Simulation summary

## dried amorphous SiO2 surface exposing strained Si sites (free OH density 1.4 nm⁻²), bis(ethylcyclopentadienyl)ruthenium adsorbed on a full inhibitor layer of aniline (bound by aniline → C6H6N* + H*; 1.4 per nm²), less one molecule per cell,, 1.45 nm² cell
transition-state theory on HSE06-D3(BJ)//r²SCAN+rVV10 results
remark: not checked against measurements; crowded by its periodic images; one patch of a glass that a learned potential made; the slab has a lower form; with estimated vibrations
Arrhenius Ea for molecular desorption at 250 °C: 1.12 eV
log10(k_des/s⁻¹) for molecular desorption at 150 °C: 4.8
log10(k_des/s⁻¹) for molecular desorption at 250 °C: 7.4
log10(k_des/s⁻¹) for molecular desorption at 350 °C: 9.1